First-principles data

compound, symmetry, case, method, result
CuTe, -, "sheet, +1% biaxial strain in its plane", r2SCAN, N(E) within ~0.2 eV of EF 0.318 states/eV per atom
rock-salt AlAs, #225, -, PBE, N(E) within ~0.2 eV of EF 0.396 states/eV per atom; ⟨vF⟩ 7.460 10⁵ m/s
Nb₂SSe₂Te, #156, constrained to the Mo₂SSe₂Te lattice, rev-vdW-DF2, calculated band gap 0.00 eV
AlLuO₃, #12, -, PBE, ΔHf -3.07 eV atom⁻¹
MgZn4O5, I-4m2, -, PBE, ΔHf -1.67 eV atom⁻¹
Sn₂Cu₃Ni₃, #6, "uniaxially strained by +2% along [100], zero transverse strain", rev-vdW-DF2, N(E) within ~0.2 eV of EF 0.516 states/eV per atom
TlInCo₄, #187, under 4 GPa pressure, AM05, N(E) within ~0.2 eV of EF 1.774 states/eV per atom; spin polarization near the Fermi level -67.30 %; maximum spin magnetic moment on a single atom 1.322 μB
CoNiZnSn, P4mm, -, PBE, magnetic moment per atom 0.19 Bohr magnetons per atom